First-principles data

a-InGaZnO<sub>4</sub> model prepared by cooling at 3 K/ps, O atom (bonded to 3 Ga and 1 Zn; 2.73 Å from the defect) at interstitial H (charge -1; as H on metal; nearest metals Zn at 1.6 Å, Zn at 1.9 Å, In at 2.5 Å, Zn at 2.7 Å and In at 2.8 Å) by LAK on r2SCAN geometries (remark: such values missed their lab check; a learned potential made the glass; usually not the lowest form at this charge; includes a lasting rearrangement of the glass) => quadrupole coupling C_Q of ¹⁷O -2.71 MHz